DFT results

## Hf(NMe2)4 adsorbed on amorphous HfO2 with 6.7 F per nm², coverage 0.84 per nm², intact
RPBE-D3//r2SCAN+rVV10 results
remark: not checked against measurements; one small patch, and a learned potential made the glass; the surface is metastable, as it has a lower form
adsorption energy E_ads (negative = exothermic): -2.30 eV

## trimethylsiloxy-functionalized α-cristobalite SiO2(101) (2.4 OSiMe3 and 2.4 OH per nm²) with adsorbed MoCl5, adsorbed without dissociation, 0.61/nm²
r2SCAN+rVV10 results
remark: not checked against measurements; distant slab atoms move, so it may depend on the cell's size; one of several forms of this termination
adsorption energy E_ads (negative = exothermic): -0.81 eV

## pyrrole adsorbed on Si(100)-(2×1), with one Cl on each dimer atom, adsorbed without dissociation, 0.85/nm²
rev-vdW-DF2//r2SCAN+rVV10 results
remark: not checked against measurements
adsorption energy E_ads (negative = exothermic): -0.27 eV

## adsorbed SiH3OC(CH3)(CHC(CH3)(O)) on NiSi2(111) with Si termination
optB88-vdW//rev-vdW-DF2 results
remark: the same calculation in rev-vdW-DF2 missed its lab check; a lower, chelated state may have been missed
E_ads (negative if bound): -1.92 eV
energy of formation from CH4(g), H2O(g), SiH4(g) and H2(g): 3.08 eV

## surface-bound SiI3CH3 on (210)-oriented HfSi (silicon termination, axial lengths b < c < a)
optB88-vdW//rev-vdW-DF2 results
remark: the same calculation in rev-vdW-DF2 missed its lab check; an adsorbate has partly split; some starts fell apart, so it may be short-lived
E_ads (negative if bound): -2.44 eV
energy of formation from CH4(g), SiH4(g), HI(g) and H2(g): -4.45 eV

## N2 adsorbed on Ir(111), with a quarter layer of O in fcc hollows (2×2), coverage 0.98 per nm², intact
RPBE results
remark: not checked against measurements
adsorption energy E_ads (negative = exothermic): -0.24 eV

## H2 on suspended monolayer hexagonal BN, adsorbed without dissociation, 0.74/nm²
r2SCAN+rVV10 results
remark: not checked against measurements
adsorption energy E_ads (negative = exothermic): -0.04 eV

## HfCp2Me2 adsorbed on bare W(110), adsorbed without dissociation, 0.88/nm²
rev-vdW-DF2 results
remark: the same calculation in r2SCAN+rVV10 missed its lab check; partly dissociated, with a bond stretched by over 18%; at best metastable, as a reacted form is lower in r2SCAN+rVV10
adsorption energy E_ads (negative = exothermic): -2.49 eV

## AlCl3/Ge(100)-(2×1) with SH and H on opposite ends of each dimer and every SH on the same side of the row, adsorbed without dissociation, 0.78/nm²
rev-vdW-DF2//r2SCAN+rVV10 results
remark: not checked against measurements; counts from the monomer, though the vapour can be largely dimers
adsorption energy E_ads (negative = exothermic): -1.25 eV

## O2 adsorbed on Ru(0001) precovered with 1.3 dmbd per nm², 1.59 nm² cell, dmbd: 2,3-dimethylbutadiene
optB88-vdW//rev-vdW-DF2 results
remark: the same calculation in rev-vdW-DF2 missed its lab check on clean surfaces; an adsorbed state may be short-lived
E_ads (negative if bound): -2.37 eV

## N2/Co(0001)
RPBE//rev-vdW-DF2 results
remark: the same calculation in rev-vdW-DF2 missed its lab check
E_ads (negative if bound): -0.12 eV
formation energy relative to NH3(g) and H2(g): 1.49 eV

## H2S adsorbed on bare Mo(110), coverage 0.89 per nm², intact
RPBE results
remark: the same calculation in r2SCAN+rVV10 missed its lab check; at best metastable, as a reacted form is lower in r2SCAN+rVV10
adsorption energy E_ads (negative = exothermic): -0.64 eV